| crystal | case | functional | remark | stable charge state at the a-La2O3 VBM [e] | most stable charge state when E_F lies at the CBM of a-La2O3 [e] |
|---|---|---|---|---|---|
| V_O near the a-La2O3/a-SiO2 interface | at a depth of 1.6 Å in amorphous SiO2 from interface 1, 2-fold coordinated by Si | TASK | one site in one model; shallow levels aren't counted; the defect moves or rebonds away from this site | 2 | 0.00 |